First-principles data

* GeGa<sub>2</sub>Te<sub>4</sub> [R-3m], +1.6% isotropic strain within the (0001) plane: rev-vdW-DF2 (remark: doubtful) strain energy E<sub>s</sub> 3.253 meV/atom
* NiAs-type SnCu, -3% [0001] uniaxial strain: r²SCAN+SOC (remark: doubtful) strain energy E<sub>s</sub> 7.573 meV/atom
* Si<sub>4</sub>GeSn<sub>3</sub> [P2], +0.75% shear deformation between [001] and [010]: GFN1-xTB (tight binding) strain energy E<sub>s</sub> 0.069 meV/atom, τ<sub>shear</sub> 0.121 GPa
* LiCa<sub>2</sub>Mg [Fm-3m], -1.5% isotropic strain within the (001) plane: PET-OMAD-S (machine-learned potential) strain energy E<sub>s</sub> 1.088 meV/atom, mean in-plane normal stress in the tension-positive convention -0.376 GPa
* zinc-blende GaAs [F-43m], +2.4% biaxial strain in the (110) plane, other dimensions held: DFT (LDA) strain energy E<sub>s</sub> 13.88 meV/atom, mean in-plane normal stress in the tension-positive convention 3.919 GPa
* Mg<sub>2</sub>Zn<sub>2</sub>Si<sub>4</sub>P<sub>3</sub>N<sub>5</sub> [P1], -1% [100] uniaxial strain: PET-OMat-S (machine-learned potential) strain energy E<sub>s</sub> 1.079 meV/atom, σ (uniaxial, tension positive) -2.405 GPa
* Hf<sub>3</sub>CN<sub>2</sub> [P6<sub>3</sub>22], +1.6% isotropic strain within the (0001) plane: PET-MAD-S 1.6 (machine-learned potential) strain energy E<sub>s</sub> 9.880 meV/atom, mean in-plane normal stress in the tension-positive convention 8.080 GPa
* ZrNb<sub>2</sub>MoN<sub>4</sub> [P-3m1], -1% isotropic strain within the (11-20) plane: PET-OMAD-S (machine-learned potential) strain energy E<sub>s</sub> 3.739 meV/atom, mean in-plane normal stress in the tension-positive convention -5.746 GPa
* MnFe<sub>2</sub>Ni<sub>9</sub> [P4/mmm], +1% isotropic strain within the (001) plane: MACE-MPA-0 (machine-learned potential) strain energy E<sub>s</sub> 1.870 meV/atom, mean in-plane normal stress in the tension-positive convention 2.590 GPa
* In<sub>4</sub>GaP<sub>2</sub>As<sub>3</sub> [Imm2], +3% biaxial (100) strain at constant perpendicular cell length: DFT-PBE strain energy E<sub>s</sub> 18.55 meV/atom, mean in-plane normal stress in the tension-positive convention 3.450 GPa
* Ti5Co11 [P4mm], +1.6% biaxial strain in the (100) plane, other dimensions held: PET-OMat-S (machine-learned potential) strain energy E<sub>s</sub> 6.568 meV/atom, mean in-plane normal stress in the tension-positive convention 5.311 GPa
* Mo3IrCuAl3 [P3m1], -1% biaxial strain in the (0001) plane: PET-MAD-S 1.6 (machine-learned potential) strain energy E<sub>s</sub> 3.154 meV/atom, mean in-plane normal stress in the tension-positive convention -3.288 GPa
* 24R-silicon carbide, +3% shear deformation between [1-100] and [0001]: Tersoff (force field) strain energy E<sub>s</sub> 5.417 meV/atom, τ<sub>shear</sub> 5.726 GPa
* zirconium titanate [C2/m], -1.5% biaxial (001) strain at constant perpendicular cell length: rigid-ion Morse (force field) strain energy E<sub>s</sub> 8.614 meV/atom, mean in-plane normal stress in the tension-positive convention -7.452 GPa
* CaTaFe<sub>4</sub> [F-43m], +2% isotropic strain within the (001) plane: DFT-PBEsol (remark: doubtful) strain energy E<sub>s</sub> 6.092 meV/atom
* Sn<sub>2</sub>Sb<sub>2</sub>Se<sub>5</sub> [Cm], -3% [100] uniaxial strain: DFT-PBE strain energy E<sub>s</sub> 4.206 meV/atom, σ (uniaxial, tension positive) -1.532 GPa
* InGa<sub>2</sub>Al<sub>3</sub>N<sub>6</sub> [P3m1], -2.4% isotropic strain within the (10-10) plane: DFT (r2SCAN) strain energy E<sub>s</sub> 16.65 meV/atom, mean in-plane normal stress in the tension-positive convention -9.827 GPa
* CrVS<sub>4</sub> [P-6m2], +1.5% biaxial (0001) strain at constant perpendicular cell length: DFT (LDA) (remark: doubtful) strain energy E<sub>s</sub> 6.024 meV/atom, mean in-plane normal stress in the tension-positive convention 3.942 GPa
* L10 NiFe [P4/mmm], -1% biaxial strain in the (001) plane: EAM (force field) strain energy E<sub>s</sub> 1.211 meV/atom, mean in-plane normal stress in the tension-positive convention -1.955 GPa
* Ge<sub>5</sub>SiN<sub>8</sub> [R-3m], -1% isotropic strain within the (10-10) plane: DFT-PBEsol strain energy E<sub>s</sub> 3.641 meV/atom, mean in-plane normal stress in the tension-positive convention -5.866 GPa
* Hf2Zr2N3 [R3m], -0.75% biaxial strain in the (10-10) plane: PET-OMAD-S (machine-learned potential) strain energy E<sub>s</sub> 1.674 meV/atom, mean in-plane normal stress in the tension-positive convention -2.852 GPa
* WMoN<sub>2</sub> [Pmm2], +1.5% [100] uniaxial strain: SevenNet-0 (machine-learned potential) strain energy E<sub>s</sub> 1.968 meV/atom, σ (uniaxial, tension positive) 3.847 GPa
* ZrRuN<sub>2</sub> [R-3m], +3% [11-20] uniaxial strain: DFT-PBEsol strain energy E<sub>s</sub> 13.48 meV/atom, σ (uniaxial, tension positive) 14.02 GPa
* CrPSe<sub>4</sub>, 2D slab, isotropic in-plane strain of -2.4%: PET-OMat-S (machine-learned potential) strain energy E<sub>s</sub> 8.022 meV/atom, mean in-plane stress (σ<sub>xx</sub> + σ<sub>yy</sub>)/2 (negative in compression) -1.521 N/m
* MgAl2S4 [Pnma], +0.75% biaxial strain in the (010) plane: DFT-PBEsol strain energy E<sub>s</sub> 0.918 meV/atom, mean in-plane normal stress in the tension-positive convention 1.070 GPa
* TiNbRu<sub>2</sub> [Pmma], +2% biaxial (001) strain at constant perpendicular cell length: PET-OMAD-S (machine-learned potential) strain energy E<sub>s</sub> 17.04 meV/atom, mean in-plane normal stress in the tension-positive convention 8.811 GPa
* YScInN3 [P-3m1], +2% biaxial strain in the (0001) plane: PET-OMAD-S (machine-learned potential) strain energy E<sub>s</sub> 11.55 meV/atom, mean in-plane normal stress in the tension-positive convention 7.097 GPa
* Ag<sub>2</sub>PbSnS<sub>4</sub> [C2/m], uniaxial ε_[100] = +1.6%, ε<sub>⊥</sub> = 0: PET-MAD-S 1.6 (machine-learned potential) strain energy E<sub>s</sub> 1.381 meV/atom, σ (uniaxial, tension positive) 1.290 GPa
* SnSb<sub>2</sub>Se<sub>2</sub>Te<sub>2</sub>, 2D slab, uniaxial ε = +3.2% along the shortest lattice translation: PET-OMAD-S (machine-learned potential) strain energy E<sub>s</sub> 3.149 meV/atom, σ<sub>2D</sub> (uniaxial, tensile positive) 1.465 N/m
* SnSb2O6 [R3], +1.5% uniaxial strain along [11-20]: DFT (LDA) strain energy E<sub>s</sub> 0.287 meV/atom, σ (uniaxial, tension positive) 0.420 GPa
* TaVCo4 [F-43m], -3.6% uniaxial strain along [001], other dimensions held: CHGNet 0.3.0 (machine-learned potential) strain energy E<sub>s</sub> 14.57 meV/atom, σ (uniaxial, tension positive) -12.26 GPa
* lead iron tantalate [P4/mmm], +1.6% isotropic strain within the (001) plane: PET-OMat-S (machine-learned potential) (remark: not the ground state) strain energy E<sub>s</sub> 6.501 meV/atom, mean in-plane normal stress in the tension-positive convention 4.758 GPa